Simulation summary

In the lab, Si2ON2 (Cmc21) shows a static permittivity of 6.1 (orthorhombic, ceramic, sintered with Li2O additive). Calculations on sinoite (Si2ON2) with r²SCAN+rVV10 yield an ε(0) of 6.
With r²SCAN, we obtain for cubic Sc4FeAl3(110) (space group Im-3m) a γ_surf of 1.4 J/m^2.
Calculations on tetragonal Pt2ZnGa(101) (space group P4/mmm) with r²SCAN+rVV10 yield a work function of 4.9 eV.
Calculations on Ba3Ni2O6 (space group I4/mmm) with Meep, on r²SCAN yield a polarization extinction ratio (PER) of the wire grid at 365 nm of 4.1 dB and a wire-grid polarizer transmittance at 365 nm of 74 %.
Calculations on hexagonal Ti10Ga3As3(10-10) (space group P-62m) with r²SCAN yield a γ_surf of 1.9 J/m^2.
With r²SCAN, we obtain for the (01-12) surface of Sc2O2Se (space group P-3m1) a γ_surf of 0.8 J/m^2.
Calculations on Cu2GaAlTe4 (space group I-4) (temperature: 900, bands: hse06, carriers: electrons, doping: 19) with phonons at Γ and the response to a field (r²SCAN) yield a static dielectric constant εs (AMSET input) of 11.8 and an effective polar-optical-phonon (POP) energy of 28 meV.
Calculations on WC-type NbN with phonons alone in PBEsol, at 300 K yield an electron λ_mfp(300 K) of 20.4 nm.